First-principles data

AgAu3Ti2 [P4mm, tetragonal] by DFT-HSE06 → electronic DOS in a window of about ±0.2 eV centered on the Fermi energy 0.312 states/eV per atom, spin polarization ratio near the Fermi energy 36.43 %, maximum local spin moment 0.637 Bohr magnetons
ordered Ga0.25Al0.75 [Cmmm, orthorhombic] by DFT-HSE06 → electronic DOS in a window of about ±0.2 eV centered on the Fermi energy 0.362 states/eV per atom
InTlS [Cmcm, orthorhombic] by DFT-r2SCAN → electronic DOS in a window of about ±0.2 eV centered on the Fermi energy 0.155 states/eV per atom
ZrNbSe4 [I-4m2], -1.5% uniaxial strain along [001] by TASK → electronic DOS in a window of about ±0.2 eV centered on the Fermi energy 0.363 states/eV per atom